Computed values

compound; symmetry; case; functional; formation energy from the elements [eV/atom]
SnSrSb2; C2/m; non-spin-polarized; r²SCAN; -0.6
CsFeMoO5; Pnma; -; r²SCAN; -2.0
GaPdAg3O4; C2/m; -; r²SCAN; -0.8
ZnZrO3; Pca21; -; r²SCAN; -2.8
Nb2InBaN5; Pna2_1; -; r²SCAN; -0.9
PtFeSc2; Fm-3m; -; r²SCAN; -0.6
Ta3Ti3N5; P6_3mc; -; r²SCAN; -1.5
PtPdFe; C2/m; -; r²SCAN; -0.2
Ca2BO3F; Pnma; -; r²SCAN; -3.4
MoZn2SrN4; P6_522; -; r²SCAN; -0.5
FeB3O6; P6_3/mmc; -; r2SCAN+U; -2.3
Hf2GeN4; Pmma; -; HSE; -1.2
PdMn3Ac4O12; R-3; -; r2SCAN+U; -2.8
Mg5Si; P4/nmm; -; r²SCAN; -0.1
ZrCr2MgTe5; C2/m; -; r2SCAN+rVV10; -0.7
Cu2SrF6; C2/m; -; r²SCAN; -2.6
silver orthovanadate; R3c; -; r²SCAN; -1.2
Sn5Te4; P-3m1; -; r2SCAN+rVV10; -0.2
TiCa3OS4; Cmcm; -; r²SCAN; -2.4
SnAlMn4Ge; P4/nmm; -; r²SCAN; -0.1
Zn2Lu2O5; Pc; -; r²SCAN; -2.8
MoMn2C; C2221; -; r²SCAN; 0.0
orthorhombic TiY2O5; Pnma; -; r²SCAN; -3.7
Al3CaP3; P6_3mc; -; r²SCAN; -0.8